1. Ag2MnF5 (C2/c): r²SCAN+U shortest Mn–F bond length 1.85 angstrom, shortest Ag–F bond length 2.39 angstrom
2. Ag5CrCl8 (Cmmm): r²SCAN+U shortest Cr–Cl bond length 2.37 angstrom, shortest Ag–Cl bond length 2.69 angstrom
3. CaMg2Ga (Cmcm): r2SCAN meta-GGA shortest Mg–Ga bond length 2.82 angstrom, shortest Ca–Ga bond length 3.15 angstrom
4. C13H23N3O3 (P1): r²SCAN+rVV10 shortest H–N bond length 1.02 angstrom, shortest C–H bond length 1.09 angstrom, shortest C–O bond length 1.23 angstrom, shortest C–N bond length 1.33 angstrom, minimum C–C interatomic distance 1.52 angstrom
5. MoPd3 (Pmmn): r2SCAN meta-GGA shortest Mo–Pd bond length 2.70 angstrom, minimum Pd–Pd interatomic distance 2.70 angstrom
6. C10H4N2S2 (P-1): r²SCAN+rVV10 shortest C–H bond length 1.08 angstrom, shortest C–N bond length 1.16 angstrom, minimum C–C interatomic distance 1.38 angstrom, shortest C–S bond length 1.72 angstrom
7. GaICl (C2/m): r²SCAN+rVV10 shortest Ga–Cl bond length 2.15 angstrom, shortest Ga–I bond length 2.68 angstrom
8. ZrNiRu2B (P4/mmm): r2SCAN meta-GGA shortest Ni–B bond length 1.92 angstrom, shortest Ru–B bond length 2.07 angstrom, shortest Zr–Ru bond length 2.82 angstrom
9. C16H14O4S2 (P-1): r²SCAN+rVV10 shortest C–H bond length 1.08 angstrom, shortest C–O bond length 1.22 angstrom, minimum C–C interatomic distance 1.38 angstrom, shortest C–S bond length 1.77 angstrom
10. Tl3NpSb3S8 (R-3m): r²SCAN+rVV10 shortest Np–S bond length 2.70 angstrom, shortest Sb–S bond length 2.75 angstrom, shortest Tl–S bond length 3.16 angstrom
11. BaSr3Al8 (P3m1): r2SCAN meta-GGA minimum Al–Al interatomic distance 2.88 angstrom, shortest Sr–Al bond length 3.41 angstrom, shortest Ba–Al bond length 3.47 angstrom
12. C4H4CaO6 (C2/c): r²SCAN+rVV10 shortest H–O bond length 0.99 angstrom, shortest H–C bond length 1.09 angstrom, shortest C–O bond length 1.25 angstrom, shortest Ca–O bond length 2.37 angstrom
13. K2GdP2S7 (C2): r²SCAN+rVV10 shortest P–S bond length 1.99 angstrom, shortest Gd–S bond length 2.83 angstrom, shortest K–S bond length 3.16 angstrom
14. MgZrPd (P-62m): r2SCAN meta-GGA shortest Mg–Pd bond length 2.60 angstrom, shortest Zr–Pd bond length 2.87 angstrom
15. C16H13BrO2S (P-1): r²SCAN+rVV10 shortest C–H bond length 1.08 angstrom, shortest C–O bond length 1.37 angstrom, minimum C–C interatomic distance 1.38 angstrom, shortest O–S bond length 1.50 angstrom, shortest C–Br bond length 1.91 angstrom
16. Pd5In (Cmmm): r2SCAN meta-GGA minimum Pd–Pd interatomic distance 2.76 angstrom, shortest Pd–In bond length 2.79 angstrom
17. YbNi3Ga2 (P6/mmm): r2SCAN meta-GGA shortest Ni–Ga bond length 2.41 angstrom, minimum Ni–Ni interatomic distance 2.48 angstrom, shortest Yb–Ni bond length 2.76 angstrom, shortest Yb–Ga bond length 3.02 angstrom
18. Ag4Zn5Sn (Immm): r2SCAN meta-GGA minimum Zn–Zn interatomic distance 2.52 angstrom, shortest Ag–Zn bond length 2.71 angstrom, shortest Ag–Sn bond length 2.94 angstrom
19. Sr3O(OH)4 (P-3m1): r²SCAN+rVV10 shortest O–H bond length 0.96 angstrom, shortest Sr–O bond length 2.50 angstrom
20. Mg3CuGa12 (P4/mmm): r2SCAN meta-GGA shortest Cu–Ga bond length 2.77 angstrom, minimum Ga–Ga interatomic distance 2.77 angstrom, shortest Mg–Ga bond length 2.89 angstrom
21. CsRb2Cu2Cl6 (C2/m): r²SCAN+U+rVV10 shortest Cu–Cl bond length 2.23 angstrom, shortest Rb–Cl bond length 3.25 angstrom, shortest Cs–Cl bond length 3.46 angstrom
22. Mg2SnN (P63/mmc): r2SCAN meta-GGA shortest Mg–N bond length 2.12 angstrom, minimum Sn–Sn interatomic distance 3.22 angstrom
23. Nd3CuSiS7 (P63): r2SCAN meta-GGA shortest Si–S bond length 2.10 angstrom, shortest Cu–S bond length 2.25 angstrom, shortest Nd–S bond length 2.84 angstrom
24. C17H14S (P-1): r²SCAN+rVV10 shortest C–H bond length 1.08 angstrom, minimum C–C interatomic distance 1.36 angstrom, shortest C–S bond length 1.73 angstrom
25. Sr3AgF7 (Cmcm): r2SCAN meta-GGA shortest Ag–F bond length 2.30 angstrom, shortest Sr–F bond length 2.40 angstrom
26. LaRhIrAs2 (P4/nmm): r2SCAN meta-GGA shortest Ir–As bond length 2.46 angstrom, shortest Rh–As bond length 2.55 angstrom, shortest La–As bond length 3.24 angstrom
27. Mn4Zn5 (I4/mmm): r2SCAN meta-GGA shortest Mn–Zn bond length 2.69 angstrom, minimum Zn–Zn interatomic distance 2.69 angstrom
28. LaY5Mg4 (P4/mmm): r2SCAN meta-GGA shortest Y–Mg bond length 3.30 angstrom, shortest La–Y bond length 3.68 angstrom
29. HfZr5Zn6 (Cmmm): r2SCAN meta-GGA shortest Hf–Zn bond length 2.84 angstrom, shortest Zr–Zn bond length 2.86 angstrom
30. ScAu3Zn2 (P-3m1): r2SCAN meta-GGA shortest Au–Zn bond length 2.60 angstrom, shortest Sc–Au bond length 2.81 angstrom
31. Sr3Pd2P3 (Cmcm): r2SCAN meta-GGA minimum P–P interatomic distance 2.24 angstrom, shortest Pd–P bond length 2.45 angstrom, shortest Sr–P bond length 3.06 angstrom
32. NiPd2S2 (Ibam): r2SCAN meta-GGA shortest Ni–S bond length 2.25 angstrom, shortest Pd–S bond length 2.36 angstrom